DFT results

We ran transition-state theory on optB88-vdW//r2SCAN+rVV10 (no better than guessing on published processes) on the initial uptake of HfCl4 with no inhibitor on bare Cu(111) versus methylated amorphous SiO2 (a model of SiOCH), with 2.8 Si-CH3 and 1.4 OH per nm² (precursor at 10 Pa) (remark: r2SCAN+rVV10 missed its lab check on sticking probabilities; first steps on ideal surfaces, not a film's selectivity; one patch of a glass that a learned potential made; the limits are for a further step that takes 1 s or no time; the slab may have a lower form; this approach missed its lab check on selectivity) and found that its lower limit of log10 of the uptake rate on Cu(111) over that on SiOCH (150 °C) is -8.0, its lower limit of log10 of the uptake rate on Cu(111) over that on SiOCH (250 °C) is -9.0, its lower limit of log10 of the uptake rate on Cu(111) over that on SiOCH (350 °C) is -9.5, its upper limit of log10 of the uptake rate on Cu(111) over that on SiOCH (150 °C) is 0.1, its upper limit of log10 of the uptake rate on Cu(111) over that on SiOCH (250 °C) is 0.5 and its upper limit of log10 of the uptake rate on Cu(111) over that on SiOCH (350 °C) is 1.0.